Calculated properties

| Crystal | Space group | System | Method | Remark | Result |
|---|---|---|---|---|---|
| Cd$_2$SSe | #115 | biaxially strained by +1.5% in the (110) plane | Stillinger-Weber (force field) | - | strain energy E$_s$ 3.767 meV atom⁻¹; average of the two in-plane principal stresses (tension taken as positive) 1.505 GPa |
| WPb2 | P6222 | -2% biaxial strain in the (0001) plane | EAM (force field) | - | strain energy E$_s$ 12.82 meV atom⁻¹; average of the two in-plane principal stresses (tension taken as positive) -4.107 GPa |
| zincblende CdS | #216 | biaxially strained by -0.5% in the (110) plane | PBE | - | strain energy E$_s$ 0.405 meV atom⁻¹; average of the two in-plane principal stresses (tension taken as positive) -0.426 GPa |
| zincblende ZnS | - | +2.4% (001) biaxial strain, out-of-plane dimension fixed | PET-OMat-S+D3(BJ) (machine-learned potential) | - | strain energy E$_s$ 11.03 meV atom⁻¹; average of the two in-plane principal stresses (tension taken as positive) 3.602 GPa |
| Sn | Fm-3m | +2.4% uniaxial strain along [111], other dimensions held | PBEsol | doubtful | strain energy E$_s$ 1.250 meV atom⁻¹ |
| SrCaPbTiO6 | I-4 | -2.25% biaxial strain in the (001) plane | PBE | doubtful: it includes the strain energy of another functional's geometry | strain energy E$_s$ 24.60 meV atom⁻¹ |
| CaMg2PBi | P3m1 | +1.2% biaxial strain in the (11-20) plane | MACE-MPA-0+D3(BJ) (machine-learned potential) | - | strain energy E$_s$ 1.745 meV atom⁻¹; average of the two in-plane principal stresses (tension taken as positive) 0.919 GPa |
| GaS | - | 2D sheet, -0.8% uniaxial strain along the shortest lattice vector | PBEsol | - | strain energy E$_s$ 0.557 meV atom⁻¹ |